gaseous SiHF2Cl⁻, doublet, anion of: chlorodifluorosilane
functional: ωB97X-D3(BJ)
remark: the ion is at best metastable
Cl–Si–H angle: 92 deg
F–Si–F angle: 96 deg
smallest F–Si–H valence angle: 97 deg
∠(F–Si–H)_max: 106 deg